Calculated properties

- SmIO5 (C2/c): r2SCAN+rVV10 D_calc 5.96 g/cc, E_hull (compound itself excluded from the hull) 53 meV/atom
- Cd4ZnTe5 (I-4): r2SCAN+rVV10 D_calc 5.77 g/cc, E_hull (compound itself excluded from the hull) 3 meV/atom, cohesive energy (E_coh) 2.47 eV per atom